Simulation summary

AM05 predicts that Ag<sub>2</sub>MgGeTe<sub>4</sub> (space group No. 82) (remark: doubtful: the gap is so narrow that the bands may be inverted) has a harmonic mean of the directional hole effective masses of 0.098 mₑ. DFT-PBEsol gives BeZnGe<sub>2</sub>N<sub>4</sub> (space group No. 82) a harmonic mean of the directional hole effective masses of 0.496 mₑ, a polycrystalline shear modulus in the Voigt-Reuss-Hill approximation of 117.5 GPa, a Hill Young's modulus E<sub>H</sub> of 292.4 GPa, a c<sub>11</sub> of 282.3 GPa and a c<sub>12</sub> of 136.4 GPa. DFT-r2SCAN gives ordered Cs<sub>0.5</sub>Li<sub>0.5</sub>H<sub>2</sub>N (space group No. 6) (remark: doubtful) a harmonic mean of the directional hole effective masses of 1.470 mₑ. r²SCAN+SOC gives K<sub>2</sub>BeGeCl<sub>6</sub> (space group No. 146) a harmonic mean of the directional hole effective masses of 5.878 mₑ. DFT-r2SCAN predicts that BeZn<sub>3</sub>S<sub>4</sub> (space group No. 121) has a harmonic mean of the directional hole effective masses of 0.449 mₑ. WC gives ScInGaN<sub>3</sub> (space group No. 156) a harmonic mean of the directional hole effective masses of 0.647 mₑ. HLE17 gives Zn2Hg2Se2STe (space group Pm) a harmonic mean of the directional hole effective masses of 0.223 mₑ. WC gives YScIn2N4 (space group I-4m2) (remark: doubtful) a harmonic mean of the directional hole effective masses of 0.828 mₑ. r²SCAN+D3(BJ) predicts that trigonal Br₃Cl₃Na₂Th (space group P31m, #157) (remark: doubtful) has a harmonic mean of the directional hole effective masses of 2.457 mₑ. DFT-r2SCAN predicts that ordered Hf<sub>0.75</sub>Ti<sub>0.25</sub>RhP (space group No. 215) has a harmonic mean of the directional hole effective masses of 0.358 mₑ. DFT-HSE06 predicts that ordered PtSe<sub>0.75</sub>S<sub>0.25</sub> (space group No. 121) has a harmonic mean of the directional hole effective masses of 0.588 mₑ and a mixing enthalpy with respect to P42/mmc PtS and P42/mmc PtSe of 15.23 meV atom⁻¹. DFT-PBEsol gives LiAgGa<sub>2</sub>Se<sub>4</sub> (space group No. 82) a harmonic mean of the directional hole effective masses of 0.369 mₑ, a polycrystalline shear modulus in the Voigt-Reuss-Hill approximation of 18.01 GPa, a Hill Young's modulus E<sub>H</sub> of 47.99 GPa, a c<sub>11</sub> of 64.33 GPa and a c<sub>12</sub> of 38.49 GPa.